Calculated properties

According to DFT (PBEsol), Hf2ZrNbO8 in Pmm2 (+2% biaxial strain in the (001) plane, other dimensions held) (remark: doubtful) has a strain-induced change in total energy of 15.86 meV atom⁻¹.
According to r2SCAN meta-GGA, Hf3Zr3Al6C10 in P3m1 (+3% biaxial strain in the (11-20) plane) (remark: doubtful) has a strain-induced change in total energy of 29.37 meV atom⁻¹.
According to SevenNet-l3i5 (machine-learned potential), orthorhombic Ba₃TaTi₂O₉ in Cmmm, orthorhombic (+1% strain applied along the [001] axis) has a strain-induced change in total energy of 0.865 meV atom⁻¹ and an axial stress under uniaxial loading (tensile positive) of 2.020 GPa.
At the MEAM (force field) level, 21R-SiC (biaxial ε∥ = +1.6%, (10-10) plane) shows a strain-induced change in total energy of 7.697 meV atom⁻¹ and a mean in-plane stress (negative in compression) of 7.314 GPa.
According to PET-MAD-S 1.6 (machine-learned potential), Al4GaN5 in R3m (+0.8% biaxial strain in the (0001) plane) has a strain-induced change in total energy of 1.916 meV atom⁻¹ and a mean in-plane stress (negative in compression) of 3.680 GPa.
At the PET-OMat-S (machine-learned potential) level, orthorhombic Ru₃Co in Imm2, orthorhombic (-1.5% strain applied along the [010] axis) shows a strain-induced change in total energy of 4.077 meV atom⁻¹ and an axial stress under uniaxial loading (tensile positive) of -6.641 GPa.
At the PET-OMat-S (machine-learned potential) level, FeCo2Pt in Pmm2 (+1.6% uniaxial strain along [010]) shows a strain-induced change in total energy of 2.571 meV atom⁻¹ and an axial stress under uniaxial loading (tensile positive) of 4.091 GPa.
According to MACE-MPA-0 (machine-learned potential), anti-rutile Ti₂N (-1.5% strain applied along the [100] axis) has a strain-induced change in total energy of 1.932 meV atom⁻¹ and an axial stress under uniaxial loading (tensile positive) of -3.395 GPa.
According to DFT (PBEsol), orthorhombic In₄PAs₂Sb in Amm2, orthorhombic ([001]–[100] shear strain: +4.5%) has a strain-induced change in total energy of 5.976 meV atom⁻¹ and a tangential stress of 1.478 GPa.
According to PET-OMAD-S (machine-learned potential), hexagonal ScNi₆AsP₃ in P-6m2, hexagonal (+1.2% strain applied along the [0001] axis) has a strain-induced change in total energy of 1.050 meV atom⁻¹ and an axial stress under uniaxial loading (tensile positive) of 2.263 GPa.
According to MACE-MPA-0 (machine-learned potential), tetragonal NiCuAl₂ in P4/mmm, tetragonal (under biaxial strain of +3.6% in the (001) plane, other dimensions fixed) has a strain-induced change in total energy of 27.05 meV atom⁻¹ and a mean in-plane stress (negative in compression) of 8.619 GPa.
According to PET-OMat-S (machine-learned potential), NbVO5 in Cm (-0.8% biaxial strain in the (001) plane) has a strain-induced change in total energy of 1.532 meV atom⁻¹ and a mean in-plane stress (negative in compression) of -2.199 GPa.
At the CHGNet 0.3.0 (machine-learned potential) level, NaGdGa6 in P4/mmm (-4.5% biaxial strain in the (110) plane, other dimensions held) shows a strain-induced change in total energy of 24.86 meV atom⁻¹ and a mean in-plane stress (negative in compression) of -5.580 GPa.
According to CHGNet 0.3.0 (machine-learned potential), Rb2GeSe3 in C2/m (-0.8% uniaxial strain along [001]) has a strain-induced change in total energy of 0.053 meV atom⁻¹ and an axial stress under uniaxial loading (tensile positive) of -0.057 GPa.
According to WC, a 2D form of ZrSnS₄ (-0.5% in-plane biaxial strain) has a strain-induced change in total energy of 0.632 meV atom⁻¹ and an average in-plane stress (tensile positive) of -0.431 N/m.
At the r2SCAN meta-GGA level, CsW3Cl9 in P-3 (+0.8% biaxial strain in the (0001) plane) shows a strain-induced change in total energy of 0.050 meV atom⁻¹ and a mean in-plane stress (negative in compression) of 0.168 GPa.
According to GFN1-xTB (tight binding), trigonal In₅GaN₆ in P3m1, trigonal (-1% strain applied along the [11-20] axis) has a strain-induced change in total energy of 0.450 meV atom⁻¹ and an axial stress under uniaxial loading (tensile positive) of -0.872 GPa.
According to DFT (PBE), tetragonal Cs₂Sn₂Cl₃Br₃ in P-4m2, tetragonal (+3.6% [100] uniaxial strain, lateral dimensions fixed) has a strain-induced change in total energy of 5.920 meV atom⁻¹ and an axial stress under uniaxial loading (tensile positive) of 1.334 GPa.
According to DFT (PBE), magnesite (MgCO₃) (biaxial ε∥ = +1%, (0001) plane) has a strain-induced change in total energy of 1.390 meV atom⁻¹ and a mean in-plane stress (negative in compression) of 2.636 GPa.
According to MACE-MPA-0+D3(BJ) (machine-learned potential), 3R-MoS₂ (biaxial ε∥ = +2.25%, (0001) plane) has a strain-induced change in total energy of 19.64 meV atom⁻¹ and a mean in-plane stress (negative in compression) of 7.526 GPa.
At the SevenNet-0 (machine-learned potential) level, wurtzite AlAs in P6₃mc, hexagonal (biaxial ε∥ = -3%, (0001) plane) shows a strain-induced change in total energy of 19.38 meV atom⁻¹ and a mean in-plane stress (negative in compression) of -4.478 GPa.
At the r2SCAN+D3(BJ) level, monoclinic HfSnTe₃S in Pm, monoclinic ([010]–[100] shear strain: +3%) shows a strain-induced change in total energy of 0.507 meV atom⁻¹ and a tangential stress of 0.174 GPa.
According to GFN1-xTB (tight binding), a 2D form of PbSe (+1% in-plane biaxial strain) has a strain-induced change in total energy of 2.675 meV atom⁻¹ and an average in-plane stress (tensile positive) of 0.979 N/m.
According to r2SCAN+D4, LiF in Fm-3m (+0.8% uniaxial strain along [001]) has a strain-induced change in total energy of 0.108 meV atom⁻¹ and an axial stress under uniaxial loading (tensile positive) of 1.101 GPa.